DFT results

formula & symmetry & theory & remark & mixing energy relative to Cu$_{2}$ZnIn$_{2}$S$_{5}$ and Cu$_{2}$ZnIn$_{2}$Se$_{5}$ in the Cm structure [meV per atom] \\
\hline
Cu$_{2}$ZnIn$_{2}$Se$_{3}$S$_{2}$ & Cm, #8 & LDA & doubtful: it includes the strain energy of another functional's geometry & 1.734 \\